First-principles data

| formula | symmetry | system | functional | remark | result |
|---|---|---|---|---|---|
| Ca3Mg4 | P63/m | (0001) surface, 8.2 Å film | HSE06 hybrid DFT | - | density of states within about 0.2 eV of the Fermi energy 0.701 states/eV per atom |
| tetragonal RuIr₂Cu₂Al₄ | I4̄m2, tetragonal | (100) face, 6.1 Å thick | HSE12s | - | density of states within about 0.2 eV of the Fermi energy 0.304 states/eV per atom |
| tetragonal YbNi₄As₂ | P4₂/mnm, tetragonal | (001) face, 9.2 Å thick | r2SCAN meta-GGA | doubtful | density of states within about 0.2 eV of the Fermi energy 1.242 states/eV per atom |
| orthorhombic Sc₃FeC₄ | Immm, orthorhombic | - | r²SCAN+rVV10 | - | density of states within about 0.2 eV of the Fermi energy 0.317 states/eV per atom; spin polarization P close to the Fermi level -23.80 %; maximum atom-resolved spin moment 1.883 μB |